Calculated properties

| Formula | Case | Functional | Remark | Al 2p3/2 core-level shift with respect to the substrate line [eV] | Al 2p3/2 initial-state shift vs. the substrate line [eV] | Final-state component of the Al 2p3/2 CLS (referenced to the substrate line) [eV] |
|---|---|---|---|---|---|---|
| pristine surface of amorphous Al2O3 | surface Al atom (bonded to 3 O, and to Cl of the adsorbate; 0.2 Å below the adsorbate-free surface's top heavy atom) beside intact adsorbed BCl3, coverage 0.90 per nm² | r2SCAN ΔSCF on r2SCAN+rVV10 geometries | its lab check passed, but had no case like this; one small patch, and a learned potential made the glass; at best metastable, as a reacted form is lower; a bond of the surface opens | -0.54 | -0.80 | 0.26 |